Calculated properties

1. GaN (gallium nitride) (P63mc), ordered alloy formed by replacing 1 out of every 4 Ga atoms with In, wurtzite, charge-neutral Ga3InN4 supercell, space group P3m1, In occupying entire (0001) planes: r2SCAN (remark: good to about 1 Å³) misfit volume per In solute atom with respect to the pure host 8.0 Å³